| formula | system | method | remark | net Mo deposition per ALD cycle at 200 °C [atoms/nm²] | net Si deposition per ALD cycle at 200 °C [atoms/nm²] |
|---|---|---|---|---|---|
| MoOCl4/SiH4 thermal ALD of Mo5Si3 (MoOCl4 dosed first) on Si-terminated Mo5Si3(110) | doses: 10 Pa for 2 s then 100 Pa for 10 s, with 5 s purges | a mean-field microkinetic model on RPBE//rev-vdW-DF2 (worse than guessing on published processes) | this model missed its lab check; saturation is unsure, as dense layers rebuild the surface; no growth of Mo5Si3, with solid SiO2 favoured; that may be false, as this functional puts deposition too far uphill; not yet steady | 0.00 | 0.00 |
| thermal ALD of MoSi2 on Si-terminated tetragonal MoSi2(112) from Mo(N(CH3)2)4, then SiH3CH3 | doses: 10 Pa for 2 s then 100 Pa for 10 s, with 5 s purges | a mean-field microkinetic model on r²SCAN+rVV10//rev-vdW-DF2 (worse than guessing on published processes) | this model missed its lab check; growth from the precursor alone may be false; the model has no sink for the precursor's carbon, so any that stays limits growth; saturation is unsure, as dense layers rebuild the surface; no growth of MoSi2, with solid SiC favoured; that may be false, as this functional puts deposition too far uphill | 0.096 | 0.19 |